DFT results

Task: estimate the r2SCAN+rVV10 result for a C atom (bonded to 3 H and Al; one of 3 alike) of intact adsorbed AlMe3 on amorphous Si₃N₄ with surface densities of 4.3 F per nm² and 4.3 NH per nm² (adsorbate coverage of 0.86 per nm²) (remark: one small patch, and a learned potential made the glass; the surface is metastable, as it has a lower form).
Answer: shortest C–H bond length 1.09 angstrom, maximum bond distance r_max(C–H) 1.10 angstrom, C–Al bond length 1.98 angstrom and height h above the top non-H atom of the adsorbate-free slab 1.5 angstrom

Q: What does r2SCAN+rVV10 give for a C atom (bonded to 3 H and N; one of 2 alike) of intact adsorbed SiH3(NMe2) on p(2×1)-O/Mo(110) (0.5 ML, threefold hollow) (adsorbate coverage of 0.89 per nm²) (remark: at best metastable, as a reacted form is lower)?
A: The shortest C–H bond length is 1.09 angstrom, the maximum bond distance r_max(C–H) is 1.10 angstrom, the C–N bond length is 1.46 angstrom and the height h above the top non-H atom of the adsorbate-free slab is 2.9 angstrom.

Task: estimate the r2SCAN+rVV10 result for a C atom (bonded to 3 H and N; one of 6 alike) of intact adsorbed SiMe(NMe2)3 on bare Cu(111) slab (adsorbate coverage of 1.14 per nm²).
Answer: shortest C–H bond length 1.09 angstrom, maximum bond distance r_max(C–H) 1.10 angstrom, C–N bond length 1.48 angstrom and height h above the top non-H atom of the adsorbate-free slab 2.9 angstrom

Q: What does r2SCAN+rVV10 give for a C atom (in C8H20N2OTa; bonded to 2 H, N and C; one of 2 alike) of the adsorbed product of the step O-Ta(NtBu)(NEt2)2* + H2O → O-Ta(NtBu)(NEt2)(OH)* + HNEt2 (earlier: Ta(NtBu)(NEt2)3 binds at O-H and loses NEt2 as HNEt2) on hexagonal La₂O₃(0001) hydroxylated to 10.0 OH groups/nm² (adsorbate coverage of 0.83 per nm²) (remark: one of several forms of this termination; the surface is metastable, as it has a lower form; the product may have lower forms)?
A: The shortest C–H bond length is 1.09 angstrom, the maximum bond distance r_max(C–H) is 1.10 angstrom, the C–N bond length is 1.46 angstrom, the interatomic distance between bonded C atoms is 1.53 angstrom and the height h above the top non-H atom of the adsorbate-free slab is 3.6 angstrom.